{"compound": "oxygen vacancy with 2 incorporated hydrogen atoms near the interface of amorphous SiO₂ on amorphous InGaZnO₄", "system": "1.3 Å into the amorphous InGaZnO4 from interface 1", "method": "TASK", "remark": "one site in one model; shallow levels aren't counted; the passivant doesn't stay bonded at the defect; includes a wider rearrangement of the stack", "energetically favored charge state with the Fermi level at the top of the valence band of amorphous InGaZnO₄ [e]": 4, "q at E_F = E_CBM of amorphous InGaZnO₄ [e]": 2}
{"compound": "V_O with added N near the a-Al₂O₃/a-InGaZnO₄ interface", "system": "0.4 Å into the amorphous Al2O3 from interface 2", "method": "HSE06", "remark": "one site in one model; shallow levels aren't counted; includes a wider rearrangement of the stack", "energetically favored charge state with the Fermi level at the top of the valence band of amorphous InGaZnO₄ [e]": 4, "q at E_F = E_CBM of amorphous InGaZnO₄ [e]": -1}